Simulation summary

zinc-blende SiGe (space group F-43m), Ta on Si's site, an ordered alloy, charge 0, spin 1/2, about D2d symmetry, nucleus: Ta with 4 Ge at 2.53 Å, part of the defect and with the most spin by hybrid DFT (HSE06) (remark: transition-metal guests' couplings missed their lab check; the orbital term is left out, and may be large; the isotropic part lacks core polarization; in a test radical the isotropic part was over 25% off the all-electron value) => anisotropic hf constant b(¹⁸¹Ta) (defined by A∥ = a + 2b) -47.1 MHz